Simulation summary

r²SCAN on HSE06 geometries gives W substituting for Hf next to an O vacancy in HfZrO4 in Pc (polar orthorhombic phase, Hf and Zr in alternate (001) planes, charge +1, spin 1/2, on the O site with 2 Hf and 2 Zr at a mean 2.19 Å, about C1 symmetry, nucleus: Zr with 6 O at 2.03 to 2.34 Å, 3.35 Å from the atom with the most spin) a site spin magnetisation (Voronoi-cell integration) of 0.002 electrons.
ωB97M-V//ωB97X-D3(BJ) predicts that HfH3F + SiH4 → HfH4 + SiH3F (gas-phase ligand exchange) (remark: not checked against measurements) has an enthalpy change from reactants to products at 298 K of 129.0 kJ/mol, a reaction Gibbs energy ΔrG at 100 °C and 1 bar of 129.1 kJ/mol, a reaction Gibbs energy ΔrG at 200 °C and 1 bar of 129.2 kJ/mol, a reaction Gibbs energy ΔrG at 300 °C and 1 bar of 129.3 kJ/mol and a reaction Gibbs energy ΔrG at 400 °C and 1 bar of 129.4 kJ/mol.